Task: estimate the LDA result for a (100)-oriented surface of MgPb4S4Se (Imm2, No. 44) (8.1 Å thick film).
Answer: specific surface energy 0.62 J/m^2